We ran PET-OMat-S (machine-learned potential) on Sn2AsS (R-3m) (-2.4% strain applied along the [11-20] axis) and found that its volume is 24.2 Å³/atom. We ran GGA-PBEsol on ZnTl2SiP4 (I-42m) and found that its lowest optical phonon at the zone centre (negative if imaginary) is 54.31 cm⁻¹. We ran rVV10 on Ta5Nb3Se4 (I4mm) and found that its formation energy is -0.46 eV/atom. We ran r2SCAN+rVV10 on Cu2CdSnS2Se2 (C2) (+1.5% (001) biaxial strain, out-of-plane dimension fixed) and found that its energy relative to the unstrained cell is 4.655 meV/atom and its mean in-plane stress, positive in tension is 2.142 GPa.